When the tetragonal Na4H3F (110) surface (P4/mmm, tetragonal) (12.0 Å slab) is calculated with DFT-LDA, the E_vac − E_CBM is 1.1 eV.
When the FeB-type ZrGe (100) surface (10.5 Å slab) is calculated with DFT-LDA, the vacuum work function is 3.1 eV.
When the orthorhombic Al5P2As2Sb (010) surface (Imm2, orthorhombic) (8.1 Å slab) is calculated with HSE, the E_vac − E_CBM is 4.0 eV.
When a tantalum-for-molybdenum substitution (Ta_Mo) in tetragonal Sr2ZnMoO6 (site fraction 1/4) is calculated with r²SCAN (remark: doubtful), the total spin moment ms of the cell is 1 Bohr magnetons.
When a two-dimensional (2D) nanosheet of monoclinic WTeSe (Pm, monoclinic) (2L) is calculated with DFT-LDA, the vacuum work function is 4.8 eV.
We ran PET-OMat-S (machine-learned potential) on a neutral arsenic-on-indium antisite defect (As_In) in tetragonal In2AlAs3 (I-4m2, tetragonal) (30-site supercell, all Δμ = 0 relative to the elemental phases) and found that its defect formation enthalpy ΔHf is 1.4 eV.
We ran DFT-LDA on a two-dimensional (2D) nanosheet of rhombohedral Bi2Te2Se (R-3m, rhombohedral) (3L) and found that its calculated direct gap Eg,dir is 0.342 eV. Measurements on Bi2Te2Se (R-3m) find a band gap of 0.3 eV (n-type).
When a two-dimensional (2D) nanosheet of BiSbSe2Te is calculated with GGA-PBEsol, the VBM depth below vacuum is 5.6 eV.